DFT results

A C atom (bonded to 2 O, and to O and Zr of the surface) of intact adsorbed CO2 on hydroxylated monoclinic ZrO2(-111) surface (4.5 bridging OH/nm²) (surface coverage 0.75 nm⁻²) was studied in HSE06 ΔSCF on r²SCAN+rVV10 geometries (remark: not checked against measurements; a bond of the surface opens; less sure, as electrons probably drifted into a level that the hole pulls down), where its C 1s core-level shift with respect to C bound to 2 O atoms in gaseous CO2 equals -3.20 eV.
A C atom (in C2H6N; bonded to 3 H and N; one of 2 alike) of the adsorbed product of the step Hf(NMe2)4 → Hf(NMe2)3* + NMe2* on Ir(111) (clean surface) (surface coverage 0.98 nm⁻²) was studied in RPBE ΔSCF on r²SCAN+rVV10 geometries (remark: not checked against measurements; the product may have lower forms), where its core-level C 1s binding-energy shift (relative to C bonded to 3 H and N in gaseous Hf(NMe2)4, a mean over 8 such atoms, after adding the adsorbate-free surface's work function) equals -0.41 eV.
Within r²SCAN ΔSCF on r²SCAN+rVV10 geometries, a C atom (in C8H25N4Zr; bonded to 3 H and N; one of 8 alike) of reacted Zr(NMe2)4 (turned into C8H25N4Zr (with H from the slab, on O)) on (OH + H)/Si0.5Ge0.5(100) (Si–OH and Ge–H on each dimer, alternate sides of the row) (surface coverage 0.82 nm⁻²) (remark: not checked against measurements; one random arrangement of the alloy; other products may be lower) is found to have a C 1s BE shift relative to the average over 8 C atoms with 3 H and one N neighbor in free Zr(NMe2)4 molecules of -0.56 eV, an initial-state part of the C 1s shift (relative to C bonded to 3 H and N in gaseous Zr(NMe2)4, a mean over 8 such atoms) of 0.46 eV and a final-state (screening) component of the C 1s core-level shift relative to C bonded to 3 H and one N neighbour in gaseous tetrakis(dimethylamido)zirconium, averaged over 8 such atoms of -1.02 eV.
A C atom (bonded to 4 Si at 1.84 to 1.92 Å; 3.1 Å from the defect's centre; 1.9 Å into the 4H-SiC from the interface) at a C vacancy (charge +2; 3.7 Å into the 4H-SiC from the interface) in a stack of SiO2 on 4H-SiC(1-100) was studied in r²SCAN ΔSCF on HSE06 geometries (remark: atoms' shifts narrowly missed their lab check; one small model of the interface), where its C 1s core-level shift relative to the mean binding energy inside defect-free 4H-SiC equals 1.21 eV.
A C atom (in C6H19N3Sb; bonded to 3 H and N; C-N 1.48 Å; one of 2 alike) of reacted Sb(NMe2)3 (turned into C6H19N3Sb (with H from the slab, on O)) on α-cristobalite SiO2(101) with 4.9 Q³ silanols/nm² (surface coverage 0.61 nm⁻²) was studied in HSE06 ΔSCF on r²SCAN+rVV10 geometries (remark: not checked against measurements; other products may be lower; less sure, as electrons probably drifted into a level that the hole pulls down), where its core-level C 1s binding-energy shift (relative to C bonded to 3 H and N in gaseous Sb(NMe2)3) equals 0.87 eV.
Within PBEsol ΔSCF on r²SCAN+rVV10 geometries, a C atom (bonded to 3 H and C; one of 2 alike) of intact adsorbed iPrOH on pristine monoclinic HfO2(001) (surface coverage 0.95 nm⁻²) (remark: not checked against measurements; the surface is metastable, as it has a lower form; at best metastable, as a reacted form is lower; a bond of the surface opens) is found to have a carbon 1s binding-energy shift relative to gas-phase (CH3)2CHOH C bonded to 3 H and C, averaged over 2 such atoms of -0.05 eV.
A C atom (in C11H25HfN3; bonded to 3 H and N; C-N 1.45 Å; one of 5 alike) of reacted HfCp(NMe2)3 (turned into C11H25HfN3 (with H2 from the slab, on O)) on hydroxylated β-Ga2O3(010), with 5.8 terminal OH and 5.8 bridging OH per nm² (coverage 0.73 per nm²) was studied in HSE06 ΔSCF on r²SCAN+rVV10 geometries (remark: not checked against measurements; other products may be lower), where its C 1s binding energy shift vs. C bound to 3 H and N in HfCp(NMe2)3 vapor equals 0.24 eV.
Within HSE06 ΔSCF on r²SCAN+rVV10 geometries, a C atom (in C6H17HfN2O; bonded to 2 H, N and C; C-N 1.49 Å, C-C 1.52 Å) of the adsorbed product of the step O-Hf(NEtMe)3* + H2O → O-Hf(NEtMe)2(OH)* + HNEtMe (earlier: Hf(NEtMe)4 binds at O-H and loses NEtMe as HNEtMe) on a-InGaZnO4 with OH coverage of 6.9 nm⁻² (surface coverage 0.86 nm⁻²) (remark: not checked against measurements; one small patch, and a learned potential made the glass; the surface is metastable, as it has a lower form; the product may have lower forms) is found to have a C 1s BE shift from C with 2 H, N and C as bonded neighbors in TEMAH vapor of -0.65 eV.